First-principles data

At the DD-RSH-CAM level, the point defect C_Si in sinoite (N2OSi2) (remark: this charge state isn't settled) shows a nearest-neighbour C–N distance, charge state -4 of 1.50 Å and an off-centre displacement of the C atom at charge -4 of 1.33 Å.